DFT-PBE run on NbVN2 (space group P3m1), ε_[1-100] = -1%, uniaxial finished: a-axis length = 3.088 Å, lattice parameter c = 5.732 Å, density = 5.980 g cm⁻³, mean NN distance = 1.908 Å, shortest V nearest-neighbour distance = 1.840 Å, distance from V to its farthest first-shell neighbor = 1.945 Å